Computed values

DFT (LDA) run on In2Al2PSb3 (R3m), -1% biaxial strain in the (0001) plane finished: N(E) within ~0.2 eV of E_F = 0.056 states/eV per atom
DFT-r2SCAN run on Ag2InGaTe4 (I-4, #82), at 4 GPa finished: cell volume per atom = 30.0 Å³ per atom
r2SCAN+SOC run on PdZn3 (Cmcm, #63) finished: cell volume per atom = 14.0 Å³ per atom
WC run on HfTiCN (Pmma, #51) finished: N(E) within ~0.2 eV of E_F = 0.428 states/eV per atom
rigid-ion Morse (force field) run on Ti2SnO6 (P-31m, #162) (remark: without LO-TO splitting) finished: highest phonon wavenumber at q = 0 (without LO–TO splitting) = 821 1/cm
HSE06+BSE run on ZnSc2SnN4 (I-4, #82), fixed ZnAl2SnN4 cell finished: electron–hole binding energy of the lowest direct excitonic state = 0.299 eV, refractive index at λ = 589 nm from the Bethe–Salpeter equation = 2.552
DFT-HSE06 run on MgCd2Zn4O7 (Cm, #8), -0.5% equibiaxial strain in (001) finished: a = 10.28 Å, unit-cell parameter b = 3.072 Å, unit-cell parameter c = 9.480 Å, density = 6.948 g/cm³, mean nearest-neighbour (NN) spacing = 2.118 Å, minimum first-shell distance around O = 2.059 Å
PET-OMAD-S (machine-learned potential) run on SnPtTe4 (Imma) finished: formation enthalpy = -0.20 eV/atom
DFT-HSE06 run on In3Al4P4As3 (R3m, #160), at 2 GPa finished: computed energy gap = 1.47 eV
PET-OMAD-S (machine-learned potential) run on Al6PAs5 (C222) finished: minimum optical phonon frequency ω_min at the Γ point (imaginary modes negative) = 84.93 1/cm, average κ_L at 300 K = 38.03 W/(m K), average lattice thermal conductivity of the isotopically pure crystal at 300 K = 38.03 W/(m K)
DFT-PBEsol run on KCaSb (P63/mmc) finished: Debye temperature from elastic constants = 249.7 K
DFT-HSE06 run on BaCu2Al (R-3m, #166), uniaxial [0001] strain of +2.25%, laterally clamped finished: minimum optical phonon frequency ω_min at the Γ point (imaginary modes negative) = 49.35 1/cm
PET-MAD-S 1.6 (machine-learned potential) run on TaIrSi (F-43m), -1.5% biaxial strain in the (001) plane finished: average κ_L at 300 K = 57.85 W/(m K), lattice contribution to the thermal conductivity normal to the c axis at 300 K = 56.60 W/(m K), phonon thermal conductivity along the c-axis at 300 K = 60.35 W/(m K), average lattice thermal conductivity of the isotopically pure crystal at 300 K = 58.48 W/(m K)
DFT (LDA) run on CuZn2WAs4 (I-42m, #121) finished: N(E) within ~0.2 eV of E_F = 0.518 states/eV per atom
HISS run on Ga4Al2Sb3P3 (P3m1) finished: computed energy gap = 0.52 eV
SCAN0 run on HfSnS4 (P3m1, #156) finished: computed energy gap = 2.89 eV
DFT-PBEsol run on Ba2Bi2O2S3 (C2/m, #12) finished: static ε_r = 40.8
DFT-PBEsol run on CsInI2 (R-3m, #166) finished: hole effective mass (harmonic mean over directions) = 1.202 m_e, Voigt–Reuss–Hill shear modulus = 5.32 GPa, E_VRH = 14.13 GPa, c11 = 20.36 GPa, c12 = 7.90 GPa
DFT-r2SCAN run on Ca2SSe (P4/mmm), +1.5% biaxial strain in the (001) plane finished: computed energy gap = 2.70 eV
DFT-PBEsol run on SrLaAg2As2 (P-3m1) finished: cell volume per atom = 23.6 Å³ per atom
DFT-PBEsol run on TiGeO4 (Cmmm, #65) finished: computed smallest direct gap = 1.213 eV
DFT (LDA) run on TaTiPd4Zn2 (Cmmm, #65) finished: N(E) within ~0.4 eV of E_F = 0.778 states/eV per atom, spin polarisation in the vicinity of the Fermi level = 4.73 %, maximum atom-resolved spin moment = 0.183 Bohr magnetons
DFT-HSE06 run on MoRh2Al (P4/mmm, #123) (remark: doubtful: it includes the strain energy of another functional's geometry) finished: formation enthalpy = -0.77 eV/atom
MACE-MPA-0 (machine-learned potential) run on MgCd5ZnTe7 (R3m) finished: formation enthalpy = -0.54 eV/atom